At the DFT (PBEsol) level, PtW in Pmma, No. 51 shows a ΔEf of -0.3 eV/atom.
At the r²SCAN+rVV10 level, In3Mg2Ru in R-3m, No. 166 shows a ΔEf of 0.0 eV/atom.
At the PET-OMat-S (machine-learned potential) level, CCoCuY2 in P4/mmm, No. 123 shows a ΔEf of -0.4 eV/atom.
According to PET-MAD-S 1.6 (machine-learned potential), N3Ta2V in R32, No. 155 has a ΔEf of -1.4 eV/atom.
At the r²SCAN+SOC level, GaSc2Si2 in P4/mbm, No. 127 shows a ΔEf of -0.7 eV/atom.
According to AM05, As5Ga4In2P in Pmm2, No. 25 has a ΔEf of -0.3 eV/atom.
At the hybrid DFT (HSE06) level, BiZr3 in P63/mmc, No. 194 shows a ΔEf of -0.2 eV/atom.
According to PET-OMat-S (machine-learned potential), N3NbTa2 in P-62c, No. 190 has a ΔEf of -1.1 eV/atom.
At the RPA@r²SCAN level, AlAsIn2P2 in P-3m1, No. 164 (remark: doubtful: it includes the strain energy of another functional's geometry) shows a ΔEf of -0.2 eV/atom.
At the PET-OMat-S (machine-learned potential) level, Ca2S3Y in P-3m1, No. 164 shows a ΔEf of -2.1 eV/atom.
According to DFT (LDA), PdSrTe in I41md, No. 109 (remark: doubtful: it includes the strain energy of another functional's geometry) has a ΔEf of -1.1 eV/atom.
At the DFT (PBEsol) level, AgBrI2K2 in Immm, No. 71 shows a ΔEf of -1.2 eV/atom.
At the DFT (r2SCAN) level, NiRbSe2 in I-4m2, No. 119 shows a ΔEf of -0.6 eV/atom.
According to r²SCAN-L, Mo4TaTi in Cmmm, No. 65 has a ΔEf of -0.2 eV/atom.
According to r²SCAN+D3(BJ), Sb4Se5Te in Cm, No. 8 has a ΔEf of -0.3 eV/atom.
At the PET-OMAD-S (machine-learned potential) level, Sc3InGa2N6 in P3m1 shows a ΔEf of -1.0 eV/atom.
At the BEEF-vdW level, Ge2HfSb2Zr in P4mm, No. 99 shows a ΔEf of -0.5 eV/atom.
At the PET-MAD-S 1.6 (machine-learned potential) level, Br2KRb in Fm-3m, No. 225 shows a ΔEf of -2.1 eV/atom.
According to DFT (r2SCAN), HISTl2 in P4mm, No. 99 has a ΔEf of -0.5 eV/atom.
At the DFT (r2SCAN) level, CK in Immm, No. 71 shows a ΔEf of 0.1 eV/atom.
At the MACE-MPA-0 (machine-learned potential) level, GeTiV in Ima2, No. 46 shows a ΔEf of -0.4 eV/atom.
At the DFT (LDA) level, In5PSb4 in I-4 shows a ΔEf of -0.1 eV/atom.
At the PET-OMat-S (machine-learned potential) level, full-Heusler TiFe2Ge in Fm-3m shows a ΔEf of -0.5 eV/atom.
At the PET-OMat-S (machine-learned potential) level, B6C in R-3m shows a ΔEf of 0.0 eV/atom.